First-principles data

At the r²SCAN+rVV10 level, an N atom (in C8H25N4Zr; bonded to 2 C and Zr, and to Hf of the surface) of reacted Zr(NMe2)4 (turned into C8H25N4Zr (with H from the slab, on Hf and O)) on amorphous HfO2 with 6.7 OH per nm² (coverage 0.84 per nm²) (remark: one small patch, and a learned potential made the glass; other products may be lower) shows a minimum N–C bond length of 1.46 Å, a N-C bond length (max) of 1.47 Å, an internuclear distance of the nitrogen-zirconium bond of 2.25 Å, a N(adsorbate)-Hf(surface) bond distance of 2.41 Å and a vertical offset Δz from the highest non-H atom of the pre-adsorption surface of -0.8 Å.